| Formula | System | Method | Remark | Result |
|---|---|---|---|---|
| pristine AlN(10-10) | surface N atom (bonded to 3 Al, and to Si of the adsorbate; 0.2 Å above the adsorbate-free surface's top heavy atom) beside reacted SiCl4 (split into Cl3Si (on Al and N) and Cl (on Al)), at a coverage of 1.08/nm² | r2SCAN on r2SCAN+rVV10 geometries | other products may be lower | atoms-in-molecules (AIM) charge on N in the ground state -2.35 e; Bader charge on core-ionised N, counting the hole's positive charge -1.76 e |
| β-silicon nitride | $\mathrm{Al_{Si}}$-$\mathrm{C_{N}}$ associate, defect charge 0, at the N position coordinated by 3 silicon atoms at 1.73 Å | DFT (r2SCAN) | - | Bader charge on a single N atom at 2.9 Å from the defect centre -2.32 e; Bader charge on a single N atom at 3.1 Å from the defect centre -2.31 e; Bader charge on a single Si atom at 3.4 Å from the defect centre 3.09 e; average Bader charge of 2 Si atoms 3.5 Å from the defect center 3.05 e; Bader charge on a single N atom at 3.5 Å from the defect centre -2.31 e; average Bader charge of 2 Si atoms 3.6 Å from the defect center 3.09 e |
| adsorbate-free Ru (0001) facet | N atom (bonded to 2 C and Al, and to Ru of the surface; one of 3 alike) of intact adsorbed Al(NMe2)3, at a coverage of 0.99/nm² | r2SCAN on r2SCAN+rVV10 geometries | - | atoms-in-molecules (AIM) charge on N in the ground state -1.39 e; Bader charge on core-ionised N, counting the hole's positive charge -1.27 e; adsorbate Bader electron gain in the core-hole state (overstates charge transfer) 0.60 |
| hexagonal gallium nitride | $\mathrm{B_{Ga}}$-$\mathrm{F_{N}}$ associate, charge 0, atom: N with 1 B at 1.61 Å and 3 Ga at 1.95 to 2.01 Å, 1.6 Å from the defect | DFT (r2SCAN) | - | QTAIM atomic charge of N in the ground state -1.75 e; defect-induced change in the Bader charge on nitrogen -0.14 e |
| α-cristobalite SiO$_2$(101) with 4.9 Q³ silanols/nm² | N atom (in C6H19N3OTa; bonded to 2 C and Ta; N-C 1.46 Å, N-Ta 1.98 Å; one of 2 alike) of the adsorbed product of the step O-Ta(NMe2)4* + H2O → O-Ta(NMe2)3(OH)* + HNMe2 (earlier: Ta(NMe2)5 binds at O-H and loses NMe2 as HNMe2), at a coverage of 0.61/nm² | r2SCAN on r2SCAN+rVV10 geometries | the product may have lower forms | atoms-in-molecules (AIM) charge on N in the ground state -1.25 e; Bader charge on core-ionised N, counting the hole's positive charge -1.18 e; adsorbate Bader electron gain in the core-hole state (overstates charge transfer) 0.12; initial-state N 1s CLS range over like atoms (max − min) 0.06 eV |